amorphous InGaZnO$_4$, Zn atom (bonded to 4 O at 1.91 to 2.02 Å), quenched structure 3, no defects; r2SCAN (remark: such values missed their lab check; a learned potential made the glass); ⁶⁷Zn C_Q 13.2 MHz; electric field gradient asymmetry parameter 0.57